{"compound": "Au (111)/In2Ge2O7 (010) interface", "method": "r2SCAN+rVV10", "d_min (film–substrate) [Å]": 2.33, "interface dipole Δ [eV]": -0.10}